Calculated properties

compound	space group	case	functional	theoretical maximum gap around the Fermi energy [eV]	theoretical energy separation between the highest filled and lowest empty states [eV]	largest single-site spin moment (m_max) [Bohr magnetons]
Cd2Mg2Te5Zn	I-4m2	neutral Va(Zn) defect, 50-atom cell	HSE06 hybrid DFT	1.865	0.000	0.210